Calculations on the (11-20) face of rhombohedral CuSiSr2 (#160) (film thickness 4.2 Å) with MS-B86bl yield a work function Φ of 2.50 eV.

With hybrid DFT (HSE06), we obtain for the (010) face of monoclinic CdGe2Na6 (#12) (film thickness 7.8 Å) a work function Φ of 3.08 eV.

With DFT (r2SCAN), we obtain for a (100) surface slab of AsRhV (approximately 12 Å thick, with Sb on the outermost As sites) (remark: doubtful) a work function Φ of 3.73 eV.

Calculations on a (110) surface slab of Mo3TaTi2 (roughly 9 angstroms thick) with hybrid DFT (HSE06) yield a work function Φ of 4.68 eV.

With optPBE-vdW, we obtain for a (11-20) surface slab of CoNbRu (approximately 8 Å thick, with Ni on the outermost Co sites) a work function Φ of 4.89 eV.

With DFT (PBEsol), we obtain for a (001) surface slab of AlNi4 (roughly 7 angstroms thick) (remark: doubtful: a missing or small moment may come from starting with too little spin, or none) a work function Φ of 4.90 eV.

Calculations on the (110) surface of Ta4NbW (P4/mmm) (9.2 Å film) with DFT (r2SCAN) yield a work function Φ of 4.80 eV.

Calculations on the (10-11) surface of Ag2CuAl2 (R-3m) (9.9 Å film) with hybrid DFT (HSE06) yield a work function Φ of 4.03 eV.

With hybrid DFT (HSE06), we obtain for the (100) face of tetragonal CaNiSi3 (#107) (film thickness 8.1 Å) a work function Φ of 4.14 eV.

With DFT (r2SCAN), we obtain for the (010) face of monoclinic CuGe2Hf2 (#12) (film thickness 7.6 Å) a work function Φ of 4.33 eV.

Calculations on a (100) film of CaCuP2 (about 10 Å thick (on the ordered crystal's own axes), with Y for the outermost Ca) with HSEsol yield a work function Φ of 4.41 eV.

With BEEF-vdW, we obtain for the (001) face of orthorhombic Ga2NiSc (#63) (film thickness 12.8 Å) a work function Φ of 4.41 eV.

Calculations on a (010) surface slab of C2TaZr (roughly 9 angstroms thick) with DFT (r2SCAN) yield a work function Φ of 3.42 eV.

With DFT (r2SCAN), we obtain for the (100) face of monoclinic AlCu5Ni2Pt2 (#5) (film thickness 6.3 Å) a work function Φ of 5.00 eV.

Calculations on a (001) film of Fe3Co4 (about 10 Å thick ({100} on the underlying cubic axes), with Pd for the outermost Co) with HISS yield a work function Φ of 4.93 eV.

Calculations on a (010) surface slab of CuPdSr3 (about 8 Å thick, orientation given in the ordered crystal's axes, with sodium in place of the outermost strontium) with DFT (r2SCAN) yield a work function Φ of 3.07 eV.